Calculated properties

With r2SCAN+rVV10, we obtain for the hydroxylated (0001) surface of wurtzite ZnO with 5.6 nm⁻² bridging OH, after Br-for-OH exchange of 3.7 nm⁻² (cell area 1.08 nm²) (remark: the polar slab has an unscreened field) a shift of the vacuum level from the unmodified surface (against the potential deep in the slab) of 2.35 eV.
Calculations on N-covered Ge(100) at 9.4 N atoms/nm², starting from the clean p(2×2) buckled-dimer surface (cell area 1.28 nm²) with r2SCAN+rVV10 (remark: a rebuilt layer, which a real surface needn't reach; this method missed its lab check on level shifts) yield a shift of the vacuum level from the unmodified surface (against the potential deep in the slab) of -0.26 eV.